Task: estimate the r²SCAN result for GaAl2N2P in P3m1.
Answer: density of states N(E) averaged over approximately EF ± 0.4 eV 0.038 states/eV per atom

Task: estimate the AM05 result for a neutral N interstitial in MnPt5P in P4/mmm (28-atom cell).
Answer: density of states N(E) averaged over approximately EF ± 0.4 eV 0.427 states/eV per atom, spin polarization near the Fermi level 16.39 %, total magnetic moment per cell 17.53 μ_B and max. atomic spin moment ms 3.870 μ_B

Task: estimate the PBEsol result for a neutral P-on-Rh antisite in skutterudite rhodium triphosphide (32-atom cell).
Answer: density of states N(E) averaged over approximately EF ± 0.4 eV 0.183 states/eV per atom

Task: estimate the PBEsol result for a neutral Pd vacancy (next to 5 Pd, 8 Zn and 1 Zr) in ZrPd4Zn5 in P4/mmm (40-atom cell).
Answer: density of states N(E) averaged over approximately EF ± 0.4 eV 0.448 states/eV per atom

Q: What does r²SCAN give for a Fe-for-Cu substitution in cubic potassium copper trifluoride in Pm-3m (1 in 7) (remark: doubtful: two programs disagree under PBEsol)?
A: The density of states N(E) averaged over approximately EF ± 0.4 eV is 0.163 states/eV per atom and the total magnetic moment per cell is 0.000 μ_B.

Task: estimate the HSE06 result for Ca substituting for In in rock-salt InP in Fm-3m (1 in 16).
Answer: density of states N(E) averaged over approximately EF ± 0.4 eV 0.416 states/eV per atom

Task: estimate the r²SCAN result for NbAu2 in P6/mmm.
Answer: density of states N(E) averaged over approximately EF ± 0.4 eV 0.345 states/eV per atom

Task: estimate the r²SCAN result for a Ru-for-Hf substitution (8-fold site) in hexagonal Hf5 Si3 in P6_3/mcm (1 in 20).
Answer: density of states N(E) averaged over approximately EF ± 0.4 eV 0.509 states/eV per atom

Q: What does WC give for a Ni-for-Al substitution in purple plague (AuAl2) in Fm-3m (1 in 16)?
A: The density of states N(E) averaged over approximately EF ± 0.4 eV is 0.378 states/eV per atom.

Task: estimate the WC result for trigonal Co3 Cu5 Ni2 in P3m1.
Answer: density of states N(E) averaged over approximately EF ± 0.4 eV 0.750 states/eV per atom, spin polarization near the Fermi level -52.47 % and max. atomic spin moment ms 1.700 μ_B

Q: What does r2SCAN+rVV10 give for cubic BaFeO3?
A: The density of states N(E) averaged over approximately EF ± 0.4 eV is 0.160 states/eV per atom, the spin polarization near the Fermi level is 36.36 % and the max. atomic spin moment ms is 3.405 μ_B.

Q: What does r²SCAN give for a sheet of Zr2VSe6?
A: The density of states N(E) averaged over approximately EF ± 0.4 eV is 0.325 states/eV per atom, the spin polarization near the Fermi level is 78.08 % and the max. atomic spin moment ms is 1.319 μ_B.

Task: estimate the HSE06 result for Ag substituting for Cu in CuTi2Te4 in I41/amd (1 in 4) (remark: doubtful: the cells may be in different spin or electronic states, so their differences needn't come from the stated change).
Answer: density of states N(E) averaged over approximately EF ± 0.4 eV 0.198 states/eV per atom, spin polarization near the Fermi level 46.19 %, total magnetic moment per cell 4.338 μ_B and max. atomic spin moment ms 0.941 μ_B

Q: What does HSE06 give for a Ge-for-C substitution in hexagonal C2 Si1 Ti3 in P6_3/mmc (1 in 16)?
A: The density of states N(E) averaged over approximately EF ± 0.4 eV is 0.259 states/eV per atom.

Task: estimate the LDA result for tetragonal Hf1 Pd9 Sn2 in P4/mmm.
Answer: density of states N(E) averaged over approximately EF ± 0.4 eV 0.270 states/eV per atom

Q: What does HSE06 give for a Cd-for-Au substitution in orthorhombic Au1 Ba2 Zn3 in Fmmm (1 in 4)?
A: The density of states N(E) averaged over approximately EF ± 0.4 eV is 0.632 states/eV per atom.

Task: estimate the SG4 result for Ca6Zn5Sn in Immm.
Answer: density of states N(E) averaged over approximately EF ± 0.4 eV 0.559 states/eV per atom

Task: estimate the r²SCAN result for Ni substituting for Co in BaGd2CoO5 in Immm (1 in 4).
Answer: density of states N(E) averaged over approximately EF ± 0.4 eV 0.043 states/eV per atom, spin polarization near the Fermi level -52.54 %, total magnetic moment per cell 67 μ_B and max. atomic spin moment ms 6.919 μ_B

Task: estimate the r2SCAN+rVV10 result for A15 Cr3Ir.
Answer: density of states N(E) averaged over approximately EF ± 0.4 eV 1.288 states/eV per atom

Task: estimate the PBEsol result for Rh substituting for Co in TaCo3 in P63/mmc (1 in 18).
Answer: density of states N(E) averaged over approximately EF ± 0.4 eV 1.080 states/eV per atom

Q: What does r²SCAN give for a neutral Mo-on-Te antisite in orthorhombic Mo1 S3 Ta1 Te1 in Imm2 (24-atom cell) (remark: doubtful: the cell, or its vacuum, may be too small for this result)?
A: The density of states N(E) averaged over approximately EF ± 0.4 eV is 0.267 states/eV per atom.

Q: What does TM give for Sb substituting for Ni in Ni in Fm-3m (1 in 27)?
A: The density of states N(E) averaged over approximately EF ± 0.4 eV is 1.329 states/eV per atom, the spin polarization near the Fermi level is -63.06 % and the max. atomic spin moment ms is 0.678 μ_B.

Task: estimate the optB88-vdW result for monoclinic Ge3 Hf4 Mo1 in C2/c.
Answer: density of states N(E) averaged over approximately EF ± 0.4 eV 0.539 states/eV per atom

Task: estimate the HSE03 result for an Al-for-Ge substitution (next to 3 Ir) in hexagonal Ge2 Ir1 Mg4 Rh1 in P-6m2 (1 in 8).
Answer: density of states N(E) averaged over approximately EF ± 0.4 eV 0.294 states/eV per atom